Computed values

elementary step Me-amd_ads + HCOOH_ads → HMe-amd_ads + HCOO_ads on the (10$\bar{1}$5) facet of Ru, HMe-amd: N,N'-dimethylacetamidine, Me-amd: N,N'-dimethylacetamidinate | r2SCAN+rVV10//rev-vdW-DF2 (remark: the same calculation in rev-vdW-DF2 missed its lab check) | activation barrier from the separately adsorbed reactants: 0.83 eV
surface reaction AlH(CH$_3$)$_2$F* + TiF$_3$* → Ti(CH$_3$)F$_3$* + AlH(CH$_3$)F* on the Al-terminated γ-TiAl(110) surface | rev-vdW-DF2 (remark: this method missed its lab check; the barrier may be too low, as DFT didn't follow the whole path) | activation barrier from the separately adsorbed reactants: 0.36 eV
C$_2$H$_5$* + O* -> CH$_3$CH* + OH* on Ir (111) | RPBE//rev-vdW-DF2 | activation barrier from the separately adsorbed reactants: 1.23 eV
reaction RhCl(PF3)2* + Si* → Rh(PF3)2* + SiCl* on the Rh(111) surface | rev-vdW-DF2 (remark: this method missed its lab check; the saddle is only one stage's, and another may be higher; DFT didn't follow the whole path) | activation barrier from the separately adsorbed reactants: 0.27 eV
reaction MoCl$_5$* + SiCl$_3$* → MoCl$_4$* + SiCl$_4$* on the Si-terminated tetragonal MoSi$_2$(112) surface | rev-vdW-DF2 (remark: this method missed its lab check; a lower path, on which other bonds change too, may exist; further bonds break past the saddle) | activation barrier from the separately adsorbed reactants: 1.39 eV
MoO$_2$Cl$_2$* + H* -> MoO$_2$Cl* + HCl* on Mo (111) | rev-vdW-DF2 (remark: this method missed its lab check; probably too high; only an estimate, as no saddle converged; a reactant or product has no intact minimum) | activation barrier from the separately adsorbed reactants: 2.64 eV
reaction Ta(CH$_3$)$_3$Cl* + AlH(CH$_3$)$_2$Cl* → TaH(CH$_3$)$_3$Cl* + Al(CH$_3$)$_2$Cl* on the Al-terminated Al$_3$Ta(110) surface | r2SCAN+rVV10//rev-vdW-DF2 (remark: the same calculation in rev-vdW-DF2 missed its lab check) | activation barrier from the separately adsorbed reactants: 0.97 eV
elementary step Al(CH$_3$)$_2$Cl* + CoCl$_2$* → Al(CH$_3$)$_2$Cl$_2$* + CoCl* on Al/Co-terminated CoAl(110) | RPBE//rev-vdW-DF2 (remark: close to its periodic image, so may depend on the cell's size; only an estimate, as no saddle converged) | activation barrier from the separately adsorbed reactants: 0.20 eV